Compound; Symmetry; System; Functional; Remark; Result
Pd5GaP; P4/mmm; In substituting for Ga, 1 in 4; optB88-vdW; doubtful: it includes the strain energy of another functional's geometry; energy of substitution 0.06 eV
Mg-In-Ga compound Mg₄In₅Ga; P1̄; -; LDA; -; D(E) averaged from about 0.2 eV below to about 0.2 eV above EF 0.372 states/eV per atom
UB₂C; R3̄m; substitutional N on the C site (N_C), substitution level 1/6; r²SCAN; -; "D(E) averaged from about 0.4 eV below to about 0.4 eV above EF 0.556 states/eV per atom; degree of spin polarisation around EF 36.93 %; net spin magnetic moment per cell 11.64 μ_B; largest on-site spin moment 2.063 μ_B"
zirconium vanadium sulfide ZrVS₄; Pc; (010) surface plane, 6.0-Å-thick slab; r²SCAN; -; ionization potential (IP) 6.30 eV